{"compound": "K₂Pb₂AsSb", "space_group": "P3m1, #156", "method": "DFT (PBEsol)", "enthalpy of formation [eV per atom]": -0.29}
{"compound": "β-Mn-type Mo₃Al₂C", "method": "PET-OMAD-S (machine-learned potential)", "enthalpy of formation [eV per atom]": -0.21}
{"compound": "CaCuO₂", "space_group": "Cmmm, #65", "method": "r2SCAN meta-GGA", "enthalpy of formation [eV per atom]": -1.90}
{"compound": "In₆GaBi", "space_group": "P4/mmm, #123", "method": "DFT-LDA", "remark": "doubtful: it includes the strain energy of another functional's geometry", "enthalpy of formation [eV per atom]": 0.03}
{"compound": "La₃Ga₆SiGe₅", "space_group": "R3, #146", "method": "r2SCAN+D3(BJ)+SOC", "remark": "doubtful: it includes the strain energy of another functional's geometry", "enthalpy of formation [eV per atom]": -0.49}
{"compound": "MnFe₅Ni₆", "space_group": "P4/mmm, #123", "method": "DFT (PBEsol)", "enthalpy of formation [eV per atom]": -0.03}
{"compound": "magnesium zirconate (MgZrO₃)", "space_group": "Pnma, #62", "method": "optPBE-vdW", "remark": "doubtful: it includes the strain energy of another functional's geometry", "enthalpy of formation [eV per atom]": -3.30}
{"compound": "Pb₃Sn₂Se₄Te", "space_group": "R3m, #160", "method": "DFT-LDA", "remark": "doubtful: it includes the strain energy of another functional's geometry", "enthalpy of formation [eV per atom]": -0.40}
{"compound": "Rb₄KNaAs₂", "space_group": "P-6m2, #187", "method": "LAK", "remark": "doubtful: it includes the strain energy of another functional's geometry", "enthalpy of formation [eV per atom]": -0.40}
{"compound": "tantalum diboride (TaB₂)", "space_group": "I4₁/amd, #141", "method": "DFT (PBEsol)", "enthalpy of formation [eV per atom]": -0.70, "expt.": "TaB2 (hexagonal, P6/mmm): formation enthalpy -209.2 kJ/mol, or -0.7227 eV/atom (298 K)"}
{"compound": "ScInAl₂N₄", "space_group": "R-3m, #166", "method": "optB86b-vdW", "remark": "doubtful: it includes the strain energy of another functional's geometry", "enthalpy of formation [eV per atom]": -1.13}
{"compound": "Ba₅Cr₅O₁₄", "space_group": "P-3m1, #164", "method": "DFT (PBEsol)", "remark": "not the ground state", "enthalpy of formation [eV per atom]": -2.45}